Simulation summary

ωB97X-D3(BJ) gives the gas-phase protolysis Ir(acac)(CO)₂ + CH₃SH → Ir(CH₃S)(CO)₂ + Hacac (Hacac: acetylacetone (enol), acac: acetylacetonate) a reaction entropy at 298 K and 1 bar of 20.6 J/(mol K) and a zero-point contribution to the reaction enthalpy of 4.0 kJ/mol.
PBEsol ΔSCF on r2SCAN+rVV10 geometries predicts that an F atom (bonded to C; one of 6 alike) of intact adsorbed hexafluoroacetylacetone (enol) on clean (111) surface of iridium (surface concentration Γ = 0.98 nm⁻²) (remark: not checked against measurements) has a core-level F 1s binding-energy shift (relative to F bonded to C in gaseous Hhfac, a mean over 6 such atoms, after adding the adsorbate-free surface's work function) of -1.94 eV.
optB86b-vdW gives a bilayer of α-In2Se3-type In2S3 (fourfold side down) on α-In2Se3-type In2S3 (fourfold side up) sliding from AcBbA BcCaB to AcBbA CaAbC stacking (under a vertical pressure of 1 GPa, sites lettered from the bottom, anions in capitals) (remark: not checked against measurements; a layer's own planes slip at some shifts, so it may keep its form only by symmetry) an energy of a shear domain wall (Frenkel-Kontorova model) of 0.834 eV/nm, an energy of a tensile domain wall (Frenkel-Kontorova model) of 1.477 eV/nm and a width of a tensile domain wall (Frenkel-Kontorova model) of 5.08 nm.
TASK predicts that interstitial H near the Si₃N₄/GaN interfaces on both polar faces (interface 1: amorphous Si₃N₄ on the (0001) Ga-terminated face of GaN, site 5.0 Å into the Si₃N₄, bonded to 1 N at q = +1, to 1 Si at q = -1) (remark: one site in one model; shallow levels aren't counted; its depth differs with its charge) has a stable charge with the Fermi level at the VBM of GaN of 1 e and a stable charge with the Fermi level at the CBM of GaN of -1 e.